[DFT-r2SCAN] Mg migration along the Σ5 (310)[001] symmetric tilt grain boundary in fcc Cu (remark: this method missed its lab check): segregation energy from its most stable site in bulk Cu (negative if bound) = -0.93 eV